Task: estimate the RPBE result for the (112) facet of In5Sn2Bi5 (space group C2/m, no. 12) (remark: perhaps lowered by a distortion).
Answer: surface formation energy 0.18 J/m^2

Task: estimate the DFT (r2SCAN) result for the (001) facet of Sc2Hf2N3 (space group C2/m, no. 12).
Answer: work function φ 3.06 eV

Task: estimate the r2SCAN+U+rVV10 result for the (021) facet of Cu2VO3(PO4) (space group Cc, no. 9).
Answer: surface formation energy 0.87 J/m^2

Task: estimate the DFT (r2SCAN) result for the (001) surface of Sc2BiO (space group P4/nmm).
Answer: surface formation energy 0.53 J/m^2

Task: estimate the r2SCAN+rVV10 result for the (11-23) facet of ErBiO3 (space group R3c, no. 161).
Answer: surface formation energy 1.18 J/m^2

Task: estimate the r2SCAN+rVV10 result for Hf2Cr2C3 (space group C2/m, no. 12).
Answer: largest site-resolved magnetic moment 1.19 Bohr magnetons, magnetisation μ0M 0.00 T, absolute DOS spin polarization at EF 0.00 % and energy by which FM order is favored over the best competing order -24 meV per magnetic atom

Task: estimate the DFT (r2SCAN) result for the (010) surface of CuSe2 (space group Pnnm).
Answer: surface formation energy 0.23 J/m^2

Task: estimate the r2SCAN+rVV10 result for Hg3TeI4 (space group I-4m2, no. 119).
Answer: density 6.52 g/cm^3, decomposition energy ΔEd (compound minus competing phases) 34 meV per atom and cohesive energy 1.60 eV per atom
Measurements on Hg3TeI4 (cubic, F-43m) find a density of 7.03 g/cm³ (experimental; cation-deficient cell Hg2.48Te0.8I3.2).

Task: estimate the DFT (r2SCAN) result for Zn2Sn2AsP3 (space group C2, no. 5).
Answer: bulk elastic modulus 71 GPa

Q: What does DFT (r2SCAN) give for the (110) facet of Rh8Zn5B4 (space group Cmmm, no. 65)?
A: The surface formation energy is 1.86 J/m^2.

Task: estimate the r2SCAN, from the Fermi surface result for VNi15Al4 (space group P4/m).
Answer: direction-averaged plasma frequency 2.47 eV

Q: What does DFT (r2SCAN) give for the (100) surface of Sr4Ca11VO16 (space group I4/mmm) (remark: may be polar)?
A: The surface formation energy is 0.68 J/m^2.